{"formula": "tin germanide Sn3Ge5", "sg": "Cm", "xc": "SCAN", "enthalpy of formation [eV atom⁻¹]": 0.12}
{"formula": "PtNi3Al4", "sg": "Cmmm", "xc": "DFT-PBEsol", "enthalpy of formation [eV atom⁻¹]": -0.73}
{"formula": "MnVO4", "sg": "Cmmm", "xc": "rev-vdW-DF2", "remark": "doubtful: it includes the strain energy of another functional's geometry", "enthalpy of formation [eV atom⁻¹]": -2.24}
{"formula": "rubidium potassium hydride RbKH2", "sg": "R-3m", "xc": "PBE+D3(BJ)", "remark": "doubtful: it includes the strain energy of another functional's geometry", "enthalpy of formation [eV atom⁻¹]": -0.24}
{"formula": "BST50", "sg": "I4mm", "xc": "DFT (LDA)", "remark": "doubtful: it includes the strain energy of another functional's geometry", "enthalpy of formation [eV atom⁻¹]": -3.50}
{"formula": "niobium bismuth chloride NbBiCl", "sg": "P3m1", "case": "two-dimensional structure, 1 ML", "xc": "DFT (LDA)", "remark": "doubtful: it includes the strain energy of another functional's geometry", "enthalpy of formation [eV atom⁻¹]": -0.56}
{"formula": "wolframite indium tantalate", "xc": "DFT (LDA)", "remark": "doubtful: it includes the strain energy of another functional's geometry", "enthalpy of formation [eV atom⁻¹]": -2.70}
{"formula": "In4AsSb3", "sg": "P-43m", "xc": "PET-OMAD-S+D3(BJ) (machine-learned potential)", "enthalpy of formation [eV atom⁻¹]": -0.01}
{"formula": "intermetallic Mg5Zn3", "sg": "Amm2", "xc": "DFT-PBE", "enthalpy of formation [eV atom⁻¹]": -0.04}
{"formula": "BaSrCoMnO5", "sg": "Pmmm", "xc": "WC", "enthalpy of formation [eV atom⁻¹]": -2.23}
{"formula": "Hf2CSi", "sg": "Pmc21", "xc": "optB88-vdW", "remark": "doubtful: it includes the strain energy of another functional's geometry", "enthalpy of formation [eV atom⁻¹]": -0.37}
{"formula": "AgAlCl4", "sg": "C2/m", "case": "sheet, 1 layer", "xc": "PBE+D3(BJ)", "enthalpy of formation [eV atom⁻¹]": -1.16}
{"formula": "tin platinum selenide SnPtSe4", "sg": "C2/m", "xc": "r2SCAN+rVV10", "enthalpy of formation [eV atom⁻¹]": -0.46}
{"formula": "molybdenum rhenium sulfide Mo3ReS8", "sg": "Pm", "case": "two-dimensional structure, 1 ML", "xc": "PET-OMat-S (machine-learned potential)", "remark": "doubtful: it includes the strain energy of another functional's geometry", "enthalpy of formation [eV atom⁻¹]": -0.77}
{"formula": "potassium metaantimonate", "sg": "R-3", "xc": "DFT-PBEsol", "remark": "doubtful: it includes the strain energy of another functional's geometry", "enthalpy of formation [eV atom⁻¹]": -1.69}
{"formula": "In2AlN2As", "sg": "Cm", "xc": "DFT-PBEsol", "enthalpy of formation [eV atom⁻¹]": -0.20}
{"formula": "AlIn2Ga3N6", "sg": "Cm", "xc": "MACE-MPA-0+D3(BJ) (machine-learned potential)", "enthalpy of formation [eV atom⁻¹]": -0.55}
{"formula": "cadmium indium sulfide", "sg": "Ama2", "xc": "DFT (LDA)", "remark": "doubtful: it includes the strain energy of another functional's geometry", "enthalpy of formation [eV atom⁻¹]": -0.63}
{"formula": "LuVS4", "sg": "I41/amd", "xc": "vdW-DF-C09", "enthalpy of formation [eV atom⁻¹]": -1.37}
{"formula": "Cs4Na3LiSi2O8", "sg": "P1", "xc": "DFT-PBEsol", "remark": "doubtful: it includes the strain energy of another functional's geometry", "enthalpy of formation [eV atom⁻¹]": -2.18}
{"formula": "α-tin monoxide", "sg": "P4/nmm", "case": "two-dimensional structure, 1 ML", "xc": "DFT-PBEsol", "remark": "doubtful: it includes the strain energy of another functional's geometry", "enthalpy of formation [eV atom⁻¹]": -1.25}
{"formula": "GeSiO4", "sg": "C2", "xc": "DFT-r2SCAN", "remark": "doubtful: it includes the strain energy of another functional's geometry", "enthalpy of formation [eV atom⁻¹]": -2.38}
{"formula": "Ba2SeS3", "sg": "P1", "xc": "PET-MAD-S 1.6 (machine-learned potential)", "enthalpy of formation [eV atom⁻¹]": -1.70}
{"formula": "GeSb2Se2Te2", "sg": "R3m", "case": "two-dimensional structure, 1 ML", "xc": "DFT (LDA)", "remark": "doubtful: it includes the strain energy of another functional's geometry", "enthalpy of formation [eV atom⁻¹]": -0.12}